[r2SCAN] CaCuAl (No. 57): C44 = 56.0 GPa, C55 = 15.8 GPa, C66 = 28.0 GPa
[r2SCAN] La2Pd3As (No. 69): atomic volume = 23 A^3/atom
[r2SCAN] ScTa2Fe9 (No. 166): calculated band-gap energy (incl. SOC) = 0.00 eV
[r2SCAN] V3ZnC (No. 63): density of electronic states at εF = 0.63 per eV per atom
[r2SCAN] Y3PS6 (No. 36): bandgap (r2SCAN, SOC not included) = 1.88 eV
[r2SCAN+rVV10] Mg(H2PO4)2·4H2O (P-1): electron effective mass at 25° from the normal to the ac plane = 0.50 m_e, electron effective mass perpendicular to that direction = 0.51 m_e
[r2SCAN+U] Ba2UPuO6 (I4/m): uranium site moment = 0.98 Bohr magnetons, plutonium site moment = 4.27 Bohr magnetons
[r2SCAN+rVV10] ordered W0.875Mo0.125Se2 (No. 187): Pugh's ratio B/G = 1.38, longitudinal speed of sound = 3.39 km s⁻¹, transverse sound velocity = 2.06 km s⁻¹, Debye velocity = 2.28 km s⁻¹, θ_Debye = 247 K, minimal lattice thermal conductivity (k_min) = 0.55 W m⁻¹ K⁻¹
[r2SCAN+rVV10] Tl2MgSn2S6 (No. 12): enthalpy of formation = -0.7 eV atom⁻¹
[r2SCAN] Gd2Co2Al (No. 71): number of electrons in occupied 5d states per Gd atom = 2.3, gadolinium 5d band centre (filled states only, Fermi level at zero) = -1.98 eV, number of electrons in occupied 4f states per Gd atom = 7.0, gadolinium 4f band centre (filled states only, Fermi level at zero) = -4.95 eV, number of electrons in occupied 3d states per Co atom = 7.9, cobalt 3d band centre (filled states only, Fermi level at zero) = -1.92 eV
[r2SCAN+U] NiMnSc2O6 (No. 14): C46 = 0.7 GPa
[r2SCAN] K2RuO3(OH)2 (P212121): electric field gradient Vzz at Ru = -10.4 ×10²¹ V/m², EFG asymmetry parameter η at the Ru site = 0.52, size of the Ru NMR quadrupolar coupling CQ = 115 MHz, Ru NQR frequency ν_NQR (highest line) = 33.0 MHz
[r2SCAN+U] Tl2MnF6 (No. 225): C11 = 33.6 GPa, C12 = 19.8 GPa, C44 = 6.4 GPa
[r2SCAN] ScPtAuIn (No. 216): density of electronic states at εF = 0.45 per eV per atom
[r2SCAN] Heusler Ni2MnGe (Fm-3m): magnetic polarization J = 1.06 T, degree of spin polarisation at the Fermi energy = -21 %
[r2SCAN] Ag4Zn (Immm): bulk modulus B = 105 GPa